{"compound": "the reaction WBr5(g) + 5/2 HCOOH(g) → W(s) + 5/2 CO2(g) + 5 HBr(g)", "method": "ωB97M(2) with measured sublimation enthalpies", "remark": "the same calculation in ωB97M-V missed its lab check", "ΔH_r at 298 K [eV]": 0.29}
{"compound": "pristine Al(111)", "system": "ordered monolayer of the phosphonic acid C10H6F17O3P (R-PO(OH)2 → RPO3H* + ½ H2, R = 1H,1H,2H,2H-perfluorodecyl)", "method": "optB88-vdW on rev-vdW-DF2 geometries", "remark": "not checked against measurements; a thicker slab binds a little more weakly; a small difference, which magnifies errors", "ΔE_rxn per additional molecule for a coverage change from 2.42 to 2.90 nm⁻² (exothermic if negative) [eV]": -4.2, "ΔE_rxn per additional molecule for a coverage change from 2.90 to 3.63 nm⁻² (exothermic if negative) [eV]": -3.2}
{"compound": "reaction Ru(EtCp)(dmpd)* → Ru(cyclo[C(CH2CH3)CCHCHCH])(dmpd)* + H* on Ru(10-15) precovered with 5.9 NH per nm²", "system": "1.69 nm² cell, dmpd: 2,4-dimethylpentadienyl", "method": "harmonic transition-state theory on rev-vdW-DF2", "remark": "this method missed its lab check on clean surfaces' barriers; the layer rearranges into a higher form than its reference, and a lower one may exist; the search may have missed a lower arrangement of the layer; may be too fast, as any rise to the separated fragments isn't counted", "log10 of the forward rate constant in s⁻¹ at 200 °C": 4.7, "log10 of the forward rate constant in s⁻¹ at 300 °C": 6.1, "log10 of the forward rate constant in s⁻¹ at 400 °C": 7.1, "common logarithm of the reaction probability per surface collision from the gas phase at 300 °C, layer blocking not included": 0.0}
{"compound": "clean Ge(001)-(2×1)", "system": "reaction SnCl2(g) → SnCl2* (addition to dangling bonds; the Sn atom bridges the two sites) at the two atoms of one dimer (bare Ge and bare Ge), 2.56 nm² surface cell", "method": "r²SCAN+rVV10", "remark": "not checked against measurements", "reaction energy ΔE, separated reactants → product [eV]": -1.16}
{"compound": "gaseous TiCpCl2", "system": "name: dichloro(cyclopentadienyl)titanium", "method": "binary-encounter-Bethe (BEB) theory on Hartree-Fock orbitals with an ωB97M-V threshold", "remark": "not checked against measurements", "Maxwellian-averaged ionization rate coefficient at an electron temperature of 2 eV [m³/s]": 5.2e-16, "Maxwellian-averaged ionization rate coefficient at an electron temperature of 3 eV [m³/s]": 4.1e-15}
{"compound": "wurtzite aluminium nitride", "space_group": "No. 186", "system": "N interstitial neighboring substitutional Ge on the Al site, charge -1, spin 1/2, about Cs symmetry, nucleus: Al with 4 N at 1.89 to 1.91 Å, 2.72 Å from the atom with the most spin, mean of 2 alike", "method": "DD-PBE0 on HSE06 geometries", "remark": "this charge is never the stable one; the isotropic part lacks core polarization", "²⁷Al isotropic hyperfine coupling constant [MHz]": -11.0, "axial part b of the aluminum-27 hyperfine interaction (A∥ = A_iso + 2b) [MHz]": 2.69}
{"compound": "aqueous cleavage of the Ge-O bond of Ge(GeH3)2(OH)-OGeH3 (a cluster model of germanium's native oxide) by H2O2 (keeping its O-O bond)", "system": "associative attack at 1 molar etchant, with 3 more water molecules included explicitly", "method": "ωB97M-V/SMD//B3LYP-D4", "remark": "this method missed its lab check; the change with temperature is unreliable", "Gibbs energy of activation at 80 °C taken as the largest increase from the reactants or any preceding minimum [kJ/mol]": 102.6, "log10 of the pseudo-first-order Eyring rate constant per bond in s⁻¹ at 80 °C and 1 mol/L etchant": -2.3}
{"compound": "baddeleyite (zirconium(IV) oxide)", "system": "substitutional Sr on the Zr site neighboring substitutional Ge on the Zr site, charge -1, spin 1/2, about C1 symmetry, nucleus: Zr with 7 O at 2.07 to 2.21 Å, 2.16 Å from the atom with the most spin", "method": "PBEsol on HSE06 geometries", "remark": "this charge is never the stable one; the sign means little, as η is near 1", "quadrupolar coupling constant of ⁹¹Zr [MHz]": -23.7}
{"compound": "hydroxylated m-HfO2(001) slab with 7.6 bridge-bonded OH per nm² of surface", "system": "O atom (bonded to H and C; donating an H bond to O) of intact adsorbed acetylacetone (enol), coverage 0.95 × 10¹⁴ cm⁻²", "method": "r²SCAN ΔSCF on r²SCAN+rVV10 geometries", "remark": "not checked against measurements; at best metastable, as a reacted form is lower", "ΔE_B(O 1s) relative to O bonded to H and C in the free Hacac molecule [eV]": -0.67, "initial-state part of the O 1s shift (relative to O bonded to H and C in gaseous Hacac) [eV]": 0.68, "final-state (screening) part of the O 1s shift (relative to O bonded to H and C in gaseous Hacac) [eV]": -1.35}
{"compound": "(11-20) surface of α-AlF3", "system": "ligand transfer F* + AlCl(CH3)2 → CH3* + AlFCl(CH3), which hands CH3 to a top Al atom (originally bonded to 5 F), 1.39 nm² surface cell", "method": "r²SCAN+rVV10", "remark": "not checked against measurements", "binding energy of the reactant on the surface before reaction (negative if bound) [eV]": -2.40, "reaction energy ΔE = E(separated products) − E(separated reactants) [eV]": -0.14, "energy of the adsorbed products relative to the separated reactants, before desorption [eV]": -2.60, "product desorption energy [eV]": 2.47}
{"compound": "gas-phase ligand exchange Rh(EtCp)(CO)2 + AlH3 → RhH(CO)2 + AlH2(EtCp)", "method": "ωB97X-D3(BJ)", "entropy change at 298 K and 1 bar from the separated reactants to the singlet activated complex of step 2 of 2 [J/(mol K)]": -159.9, "zero-point vibrational energy (ZPVE) of the transition state relative to the separated reactants for singlet step 2 of 2 [kJ/mol]": 6.9}
{"compound": "In-Ga-Zn oxide (amorphous, 2:1:3 metal atomic ratio)", "system": "O atom (bonded to 1 In and 3 Zn; 3.43 Å from the defect) at an O vacancy holding one H (charge +1; as H on metal; the missing O was bonded to 3 In and 1 Zn; nearest metals In at 2.0 Å, Zn at 2.3 Å, In at 2.4 Å, In at 2.5 Å and Zn at 2.8 Å)", "method": "HSE06 on r²SCAN geometries", "remark": "such values missed their lab check; a learned potential made the glass", "nuclear quadrupole coupling constant C_Q of ¹⁷O [MHz]": 2.73}